- CuCN [R3m, No. 160]: GW (G₀W₀@r2SCAN) calculated band gap E$_{g}$ 4.53 eV